Mg4FeRh5 (space group P4/mmm); DFT-PBEsol; K_0 141 GPa
V3W (space group Immm, No. 71); DFT-PBEsol (remark: doubtful: it relaxed to a cell whose proportions differ from the given one's by over 8%); computed energy band gap 0.0 eV
Al5P2Sb3 (space group R3m, No. 160); PET-OMat-S+D3(BJ) (machine-learned potential); G_H 30.66 GPa; isotropic Young's modulus in the Voigt–Reuss–Hill (VRH) scheme 78.95 GPa; elastic modulus C11 106.3 GPa; elastic modulus C12 40.47 GPa; elastic modulus C13 34.91 GPa; elastic modulus C33 125.5 GPa
ZrCu5Al7 (space group C2, No. 5), neutral copper monovacancy (VCu) (next to 7 Al and 3 Cu), 26-atom supercell; r2SCAN+SOC; DOS within ~0.4 eV of E_F 0.254 states/eV per atom
Rb2VF4 (space group I4/mmm, No. 139), neutral rubidium monovacancy (v_Rb), 28-atom cell, chemical potentials of the pure elements; DFT-r2SCAN; defect formation energy 1.8 eV
TiAu8 (space group I4/mmm, No. 139), substitutional platinum impurity at the gold site (PtAu) (next to 11 Au and 1 Ti), on 1 of 24 sublattice sites; HISS; DOS within ~0.4 eV of E_F 0.435 states/eV per atom
Hf2TiIrO8, (010)-oriented slab, thickness ≈ 10 Å, indexed as {110} in the underlying tetragonal cell, Se substituted for the outermost O; DFT-r2SCAN; workfunction 5.6 eV
TiRuPtAl (space group P4mm, No. 99), substitutional niobium impurity at the titanium site (NbTi), on 1 of 8 sublattice sites; PET-OMat-S (machine-learned potential); substitutional energy 1.4 eV
La4SbP2Se (space group P2/m), neutral P-on-Sb antisite, 32-atom cell; DFT-r2SCAN; average outward breathing displacement of the defect's nearest neighbours -0.120 Å; largest host-atom relaxation distance 0.123 Å
BaCaBiBr (space group R-3m, No. 166), neutral antisite bromine on the bismuth sublattice (BrBi), 32-atom supercell; mBEEF; M_tot per cell 2 μ_B; largest local magnetic moment (spin contribution) 0.072 μ_B
YTi2Co2 (space group I4/mmm, No. 139), (1 0 0) surface, 4.1 Å thin film; BEEF-vdW; workfunction 3.0 eV
InGa7N7As (space group Pm); HISS; DOS within ~0.4 eV of E_F 0.036 states/eV per atom
InSn2Br5 (space group Fmmm), Pb substituting for In, 1 in 4; SOGGA; computed widest gap in the density of states around E_F 2.181 eV; computed E_LUMO − E_HOMO 0.000 eV
CoAg3Al3 (space group R3m, No. 160), neutral silver monovacancy (VAg) (site 1 of 3), 28-atom supercell; DFT-PBEsol (remark: doubtful: the cells may differ in a second way, such as a distortion that only some of them made, so their differences needn't come from the stated change); M_tot per cell 3.844 μ_B; largest local magnetic moment (spin contribution) 1.073 μ_B
AgAuAl2 (space group P-1); DFT-PBEsol; DOS within ~0.4 eV of E_F 0.219 states/eV per atom
LaYNi4Ga2 (space group P-6m2, No. 187), substitutional copper impurity at the nickel site (CuNi) (next to 3 Ga, 1 La, 3 Ni and 3 Y), on 1 of 16 sublattice sites; DFT-HSE06; substitutional energy 0.3 eV
α-SrTa2O6, substitutional bismuth impurity at the strontium site (BiSr), on 1 of 4 sublattice sites; AM05; computed widest gap in the density of states around E_F 3.139 eV; computed E_LUMO − E_HOMO 0.000 eV [measured: undoped SrTa2O6 (orthorhombic, Pnma): band gap = 4.4 eV]
Sn2OFBr (space group Cmme), (110) surface, 7.7 Å film; DFT-r2SCAN; ionization potential (IP) 5.3 eV
SrZn2Sb2O8 (space group P-3, No. 147); sX-LDA; computed energy band gap 3.4 eV
Ba2MgAs2 (space group Cmc2_1, No. 36), substitutional strontium impurity at the barium site (SrBa) (7-fold site), on 1 of 12 sublattice sites; r2SCAN+rVV10; substitutional energy -0.1 eV
CrRu2 (space group P6_3/mmc, No. 194); PET-OMat-S (machine-learned potential); formation energy 0.1 eV atom⁻¹
ZrAsS (space group Immm, No. 71); DFT-PBEsol; K_0 111 GPa
YI3 (space group R-3, No. 148), freestanding sheet, N = 2 layers; HSE06+D3; computed energy band gap 4.0 eV
Al5As2Sb3 (space group R3m, No. 160), neutral aluminum monovacancy (VAl) (site 5 of 5), 40-atom supercell; DFT (LDA); largest local magnetic moment (spin contribution) 0.516 μ_B
Pb3Sn2HgTe6 (space group Pm, No. 6), substitutional antimony impurity at the tellurium site (SbTe) (next to 5 Pb and 1 Sn), on 1 of 12 sublattice sites; DFT (LDA) (remark: doubtful: the cells may differ in a second way, such as a distortion that only some of them made, so their differences needn't come from the stated change); DOS within ~0.4 eV of E_F 0.347 states/eV per atom
Mg3PdCu (space group Cmcm, No. 63), neutral magnesium monovacancy (VMg) (site 3 of 3), 30-atom supercell; OFR2; DOS within ~0.4 eV of E_F 0.356 states/eV per atom
NaAcTe2, (11-20) film, about 9 Å thick ({110} on the underlying cubic axes), with La for the outermost Ac; DFT-PBEsol; E_vac − E_CBM 3.1 eV
BaPtSi3 (space group I4mm, No. 107), substitutional silver impurity at the platinum site (AgPt), on 1 of 5 sublattice sites; r2SCAN+rVV10; DOS within ~0.4 eV of E_F 0.305 states/eV per atom
Ca3PtGa3Sn2 (space group P-62m, No. 189), (10-10) surface, 6.2 Å thin film; DFT-HSE06 (remark: doubtful: it includes the strain energy of another functional's geometry); surface energy γ 0.8 J/m2
YScSe2 (space group P4/mmm, No. 123), substitutional tellurium impurity at the selenium site (TeSe) (next to 2 Sc and 4 Y), on 1 of 16 sublattice sites; AM05; DOS within ~0.4 eV of E_F 0.629 states/eV per atom
Mg2GeO4 (space group Pbam, No. 55), (0 1 0) surface, 4.5 Å thin film; TASK; ionization potential (IP) 5.7 eV
Ca3HfPd4 (space group P4/mmm, No. 123), substitutional zirconium impurity at the hafnium site (ZrHf), on 1 of 4 sublattice sites; BEEF-vdW (remark: doubtful); DOS within ~0.4 eV of E_F 0.521 states/eV per atom